Sn<sub>6</sub>As<sub>5</sub>P (No. 8) by r2SCAN+rVV10 → theoretical density 5.621 g/cm3, mean NN distance 2.623 angstrom, unit-cell edge length a 16.42 angstrom, b lattice parameter 4.051 angstrom, c-axis length 10.04 angstrom, conventional-cell β 98.48 deg
AgCu<sub>2</sub>Ru<sub>3</sub> (No. 156) by DFT (r2SCAN) → theoretical density 10.87 g/cm3, mean NN distance 2.621 angstrom, unit-cell edge length a 2.683 angstrom, c-axis length 13.19 angstrom, average distance from the Cu site to its 12 nearest neighbors 2.677 angstrom
Hf2W3Mn (R-3m) by DFT (r2SCAN) → theoretical density 15.60 g/cm3, mean NN distance 2.741 angstrom, unit-cell edge length a 5.317 angstrom, c-axis length 12.57 angstrom, average distance from the W site to its 6 nearest neighbors 2.638 angstrom
Fe<sub>2</sub>AgIO<sub>6</sub> (No. 146) by hybrid DFT (HSE06) → theoretical density 5.891 g/cm3, mean NN distance 1.932 angstrom, unit-cell edge length a 5.499 angstrom, c-axis length 14.29 angstrom, average distance from the Ag site to its 6 nearest neighbors 2.541 angstrom